compound & system & functional & remark & initial-state O 1s binding-energy shift (relative to its element's mean in the defect-free film) [eV] & initial-state O 1s binding-energy shift (relative to the same atom without the defect) [eV] \\
\hline
amorphous In-Ga-Zn oxide (In:Ga:Zn = 5:1:3) & O atom (of a hydroxyl; neighbours Zn at 2.04 Å (which has 4 O), In at 2.17 Å (5 O), In at 2.25 Å (6 O); H at 1.006 Å; 1.01 Å from the defect) at interstitial H (charge -1; as a hydroxyl; nearest metals Zn at 2.7 Å, In at 2.8 Å, In at 2.8 Å, In at 2.8 Å and Zn at 2.9 Å) & DFT (r2SCAN) & not checked against measurements; a learned potential made the glass; it may ionize in a larger cell; metals trap two of the electrons, and in HSE06 such forms are almost never as stable as charge +1; includes a lasting rearrangement of the glass; without the cell's charged background, about 0.2 eV higher per unit of positive charge; with the core hole its sign may differ & 0.59 & 0.96 \\
amorphous indium gallium zinc oxide with an atomic ratio of In:Ga:Zn = 4:2:3 & O atom (bonded to 2 In and 1 Ga; to 1 In, 1 Ga and 1 Zn without the defect; 3.16 Å from the defect) at an O vacancy (charge 0; the missing O was bonded to 1 In, 1 Ga and 1 Zn; nearest metals In at 1.4 Å, Zn at 1.9 Å, Zn at 2.7 Å, Ga at 3.1 Å and In at 3.4 Å) & DFT (r2SCAN) & not checked against measurements; a learned potential made the glass; with the core hole its sign may differ & 0.07 & -0.18 \\
amorphous InGaZnO4 of low density (5.24 g/cm³) & O atom (bonded to 2 In, 1 Ga and 1 Zn; 3.45 Å from the defect) at interstitial H (charge -1; as H on metal; nearest metals Zn at 1.7 Å, Zn at 1.8 Å, In at 3.1 Å, In at 3.4 Å and Zn at 3.7 Å) & DFT (r2SCAN) & not checked against measurements; a learned potential made the glass; the structure isn't a minimum in HSE06; usually not the lowest form at this charge; includes a lasting rearrangement of the glass; without the cell's charged background, about 0.2 eV higher per unit of positive charge; with the core hole its sign may differ & 0.48 & -0.28 \\
non-crystalline In-Ga oxide of metal composition In:Ga = 3:1 & O atom (bonded to 2 In and 2 Ga; to 1 In and 2 Ga without the defect; 2.63 Å from the defect) at interstitial H (charge -1; as H on metal; nearest metals Ga at 1.5 Å, Ga at 3.0 Å, In at 3.0 Å, Ga at 3.1 Å and Ga at 3.2 Å) & DFT (r2SCAN) & not checked against measurements; a learned potential made the glass; usually not the lowest form at this charge; without the cell's charged background, about 0.2 eV higher per unit of positive charge; with the core hole its sign may differ & 0.54 & 0.12 \\
Ga2O3 in the amorphous phase & O atom (bonded to 3 Ga; 3.82 Å from the defect) at interstitial H (charge +1; as a hydroxyl; nearest metals Ga at 2.3 Å, Ga at 2.4 Å, Ga at 2.5 Å, Ga at 2.7 Å and Ga at 3.1 Å) & DFT (r2SCAN) & not checked against measurements; a learned potential made the glass; without the cell's charged background, about 0.2 eV higher per unit of positive charge; with the core hole its sign may differ & -0.19 & 0.06 \\
amorphous indium gallium zinc oxide with an atomic ratio of In:Ga:Zn = 1:4:1 & O atom (bonded to 2 Ga and 2 Zn; 2.60 Å from the defect) at an O vacancy (charge 0; the missing O was bonded to 3 Ga; nearest metals Ga at 1.5 Å, Ga at 1.7 Å, Ga at 2.3 Å, Ga at 3.1 Å and Zn at 3.1 Å) & DFT (r2SCAN) & not checked against measurements; a learned potential made the glass; with the core hole its sign may differ & 0.34 & 0.05 \\
amorphous indium gallium zinc oxide with an atomic ratio of In:Ga:Zn = 2:1:1 & O atom (bonded to 3 In and 1 Ga; 2.64 Å from the defect) at an O vacancy holding one H (charge -1; as H on metal; the missing O was bonded to 1 In and 2 Ga; nearest metals Ga at 1.8 Å, In at 2.1 Å, Ga at 2.7 Å, In at 3.2 Å and Zn at 3.3 Å) & DFT (r2SCAN) & not checked against measurements; a learned potential made the glass; it may ionize in a larger cell; metals trap two of the electrons, and in HSE06 such forms are almost never as stable as charge +1; includes a lasting rearrangement of the glass; without the cell's charged background, about 0.2 eV higher per unit of positive charge; with the core hole its sign may differ & 0.45 & 0.00 \\
non-crystalline Ga-Zn oxide of metal composition Ga:Zn = 5:1 & O atom (bonded to 3 Ga; 3.39 Å from the defect) (the lower in shift of 2 such) at an O vacancy (charge +2; the missing O was bonded to 2 Ga and 1 Zn; nearest metals Ga at 2.0 Å, Zn at 2.4 Å, Ga at 2.9 Å, Ga at 3.0 Å and Ga at 3.1 Å) & DFT (r2SCAN) & not checked against measurements; a learned potential made the glass; includes a lasting rearrangement of the glass; without the cell's charged background, about 0.2 eV higher per unit of positive charge; with the core hole its sign may differ & 0.40 & -0.03 \\
amorphous In-Ga-Zn oxide (In:Ga:Zn = 3:1:2) & O atom (bonded to 2 In, 1 Ga and 1 Zn; 3.10 Å from the defect) at an O vacancy (charge +2; the missing O was bonded to 1 In, 1 Ga and 2 Zn; nearest metals Zn at 2.3 Å, In at 2.7 Å, Zn at 2.7 Å, Ga at 2.9 Å and Ga at 3.3 Å) & DFT (r2SCAN) & not checked against measurements; a learned potential made the glass; without the cell's charged background, about 0.2 eV higher per unit of positive charge; with the core hole its sign may differ & 0.21 & 0.01 \\
amorphous indium gallium zinc oxide with an atomic ratio of In:Ga:Zn = 10:1:1 & O atom (bonded to 4 In; 3.58 Å from the defect) at an O vacancy (charge 0; the missing O was bonded to 4 In; nearest metals In at 1.7 Å, In at 2.3 Å, In at 2.6 Å, In at 2.7 Å and Ga at 3.4 Å) & DFT (r2SCAN) & not checked against measurements; a learned potential made the glass; it may ionize in a larger cell; with the core hole its sign may differ & -0.25 & -0.01 \\
amorphous indium gallium zinc oxide with an atomic ratio of In:Ga:Zn = 1:1:4 & O atom (bonded to 1 Ga and 2 Zn; to 1 Ga and 3 Zn without the defect; 3.32 Å from the defect) at an O vacancy holding one H (charge +1; as H on metal; the missing O was bonded to 1 In and 3 Zn; nearest metals Zn at 1.9 Å, Zn at 1.9 Å, Zn at 1.9 Å, In at 2.4 Å and Zn at 3.4 Å) & DFT (r2SCAN) & not checked against measurements; a learned potential made the glass; without the cell's charged background, about 0.2 eV higher per unit of positive charge; with the core hole its sign may differ & -0.10 & -0.30 \\
amorphous indium gallium zinc oxide with an atomic ratio of In:Ga:Zn = 3:2:1 & O atom (bonded to 2 In, 1 Ga and 1 Zn; to 1 In, 1 Ga and 1 Zn without the defect; 3.91 Å from the defect) at an O vacancy holding one H (charge +1; as H on metal; the missing O was bonded to 2 In and 2 Ga; nearest metals In at 2.0 Å, Ga at 2.3 Å, In at 2.3 Å, Ga at 2.4 Å and In at 2.9 Å) & DFT (r2SCAN) & not checked against measurements; a learned potential made the glass; without the cell's charged background, about 0.2 eV higher per unit of positive charge; with the core hole its sign may differ & 0.74 & 0.35 \\
amorphous In-Ga-Zn oxide (In:Ga:Zn = 2:2:1) & O atom (bonded to 1 In and 2 Ga; 2.83 Å from the defect) at interstitial H (charge -1; as a hydroxyl; nearest metals Zn at 2.2 Å, In at 2.5 Å, In at 2.6 Å, Ga at 2.7 Å and Zn at 2.7 Å) & DFT (r2SCAN) & not checked against measurements; a learned potential made the glass; metals trap two of the electrons, and in HSE06 such forms are almost never as stable as charge +1; includes a lasting rearrangement of the glass; without the cell's charged background, about 0.2 eV higher per unit of positive charge; with the core hole its sign may differ & 0.23 & 0.10 \\
amorphous indium gallium zinc oxide with an atomic ratio of In:Ga:Zn = 2:3:1 & O atom (bonded to 2 In and 1 Ga; to 3 In and 1 Ga without the defect; 2.12 Å from the defect) at an O vacancy holding two H (charge +2; as one H on metal and a hydroxyl; the missing O was bonded to 1 In and 2 Ga; nearest metals Ga at 2.0 Å, In at 2.0 Å, Ga at 2.5 Å, Zn at 3.5 Å and Ga at 3.5 Å) & DFT (r2SCAN) & not checked against measurements; a learned potential made the glass; without the cell's charged background, about 0.2 eV higher per unit of positive charge; with the core hole its sign may differ & 0.19 & 0.13 \\
In2O3 in the amorphous phase & O atom (bonded to 4 In; 3.91 Å from the defect) at interstitial H (charge +1; as a hydroxyl; nearest metals In at 2.6 Å, In at 2.6 Å, In at 2.9 Å, In at 3.0 Å and In at 3.2 Å) & DFT (r2SCAN) & not checked against measurements; a learned potential made the glass; without the cell's charged background, about 0.2 eV higher per unit of positive charge; with the core hole its sign may differ & 0.28 & 0.06 \\
amorphous indium gallium zinc oxide with an atomic ratio of In:Ga:Zn = 1:3:2 & O atom (bonded to 2 Ga and 1 Zn; 3.08 Å from the defect) at an O vacancy holding two H (charge +2; as one H on metal and a hydroxyl; the missing O was bonded to 2 In and 1 Ga; nearest metals Ga at 1.9 Å, In at 2.1 Å, In at 2.2 Å, Ga at 3.2 Å and Ga at 3.2 Å) & DFT (r2SCAN) & not checked against measurements; a learned potential made the glass; without the cell's charged background, about 0.2 eV higher per unit of positive charge; with the core hole its sign may differ & 0.50 & 0.16 \\